DFT results

r²SCAN+rVV10 gives nickel monotelluride (NiTe) [No. 166] a total magnetic moment per atom of 0.0 μ_B/atom. r²SCAN+rVV10 gives RbFeTe2 [No. 22] a total magnetic moment per atom of 0.0 μ_B/atom.